Calculated properties

Compound	Space group	System	Method	Result	measured
tetragonal Al₃FeMnSi	No. 136	NM calculation	r2SCAN meta-GGA	density 4.99 g/cm3; cohesive energy per atom 4.11 eV per atom	-
TlCd2AuS4	I4/m	-	r2SCAN meta-GGA	density 6.59 g/cm3; formation energy ΔE_cp relative to the most competing phases 96 meV/atom; cohesive energy per atom 2.87 eV per atom	-
hexagonal scandium monosilicide (ScSi)	No. 189	-	r2SCAN meta-GGA	density 2.99 g/cm3; formation energy ΔE_cp relative to the most competing phases 184 meV/atom; cohesive energy per atom 5.03 eV per atom; N(E_F) 0.27 per eV per atom	ScSi (CrB type, Cmcm): density 3.36 g/cm³
MoNiIrSi2	P21/m	-	r2SCAN meta-GGA	density 9.99 g/cm3; formation energy ΔE_cp relative to the most competing phases 79 meV/atom; cohesive energy per atom 5.87 eV per atom; N(E_F) 0.53 per eV per atom	-
CsCl-type hafnium(III) nitride	-	-	r2SCAN meta-GGA	density 14.49 g/cm3; formation energy ΔE_cp relative to the most competing phases 1061 meV/atom; cohesive energy per atom 6.43 eV per atom; N(E_F) 0.48 per eV per atom	HfN (Fm-3m): cohesive energy 371 kcal/mol; HfN (NaCl type, Fm-3m): density 13.8 g/cm³ (X-ray density)
hexagonal Fe₂Th	No. 194	-	r2SCAN meta-GGA	density 10.76 g/cm3; formation energy ΔE_cp relative to the most competing phases 82 meV/atom; cohesive energy per atom 5.01 eV per atom; N(E_F) 1.02 per eV per atom	-
cubic BaCsAs	No. 216	-	r2SCAN meta-GGA	density 4.27 g/cm3; formation energy ΔE_cp relative to the most competing phases 173 meV/atom; cohesive energy per atom 2.69 eV per atom	-
monoclinic Li₂Si₂O₅·10H₂O	No. 5	-	r2SCAN meta-GGA	density 1.83 g/cm3; formation energy ΔE_cp relative to the most competing phases 32 meV/atom; cohesive energy per atom 4.04 eV per atom	-